Computed values

Within r2SCAN (on a learned potential's structures, which DFT didn't relax again where its forces were small, with any size correction from that potential's own relaxations), NiAs-type BaO (P63/mmc) (ion: F, by: interstitial, charge: -1, directions: 1) (remark: here with no correction for the supercell's size) is found to have a migration barrier for interstitial F⁻ along the easiest path of 1.05 eV.